Simulation summary

Formula  Case  Functional  Remark  Result
RhCl2(ads) → RhCl(ads) + Cl(ads) on Rh(111) at a Si precoverage of 15.9 nm⁻²  surface cell area 1.01 nm²  harmonic transition-state theory on rev-vdW-DF2  this method missed its lab check on clean surfaces' barriers  common logarithm of the rate constant of the back reaction in s⁻¹ per site, at 300 °C and unit coverages 10.0
reaction Ru(EtCp)(dmpd)* → Ru(cyclo[C(CHCH3)CHCHCHCH])(dmpd)* + H* on Ru(10-11)  dmpd: 2,4-dimethylpentadienyl  harmonic transition-state theory on r2SCAN+rVV10//rev-vdW-DF2  the same calculation in rev-vdW-DF2 missed its lab check on barriers; close to its periodic image, so may depend on the cell's size  common logarithm of the rate constant of the back reaction in s⁻¹ per site, at 300 °C and unit coverages -19.2
dissociation of adsorbed CH3CHC into CH2CHC* and H* on Si-terminated t-MoSi2(112) (tetragonal)  -  harmonic transition-state theory on RPBE//rev-vdW-DF2  -  common logarithm of the rate constant of the back reaction in s⁻¹ per site, at 300 °C and unit coverages 4.2
splitting of adsorbed H2 into 2 adsorbed hydrogen atoms on the molybdenum (110) surface carrying 2.3 cyclopentadienyl groups per square nanometer  surface cell area 1.75 nm²  harmonic transition-state theory on optB88-vdW//rev-vdW-DF2  the same calculation in rev-vdW-DF2 missed its lab check on clean surfaces' barriers  common logarithm of the rate constant of the back reaction in s⁻¹ per site, at 300 °C and unit coverages 5.5; base-10 logarithm of the reaction probability per incident gas molecule at 300 °C, if not blocked by the layer 0.0
SiCl3OCH(CH3)2(a) → CH3CH(CH3)O(a) + SiCl3(a) on the Si-terminated (111) surface of TiSi2 with the C54 structure  -  harmonic transition-state theory on RPBE//rev-vdW-DF2  only an estimate, as no saddle converged  common logarithm of the rate constant of the back reaction in s⁻¹ per site, at 300 °C and unit coverages -4.9; log10 of the probability of reaction per surface impingement from the gas at 300 °C -26.1
the reaction Al(CH3CH(CH2)CH3)3I* → Al(CH3CH(CH2)CH3)3* + I* on Al/Sc-terminated Al3Sc(111)  -  harmonic transition-state theory on r2SCAN+rVV10//rev-vdW-DF2  the same calculation in rev-vdW-DF2 missed its lab check on barriers  common logarithm of the rate constant of the back reaction in s⁻¹ per site, at 300 °C and unit coverages 6.8